DFT results

compound & system & method & remark & NQCC C_Q for ¹⁷O [MHz] & η$_Q$ \\
\hline
amorphous indium-gallium oxide (2:1 In:Ga) & O atom (bonded to 1 In and 2 Ga; 2.93 Å from the defect) at an O vacancy holding one H (charge +1; as H on metal; the missing O was bonded to 2 In and 2 Ga; nearest metals In at 1.9 Å, Ga at 2.0 Å, In at 2.1 Å, Ga at 2.9 Å and Ga at 3.6 Å) & DFT-r2SCAN & such values missed their lab check; a learned potential made the glass; includes a lasting rearrangement of the glass & 4.70 & 0.89 \\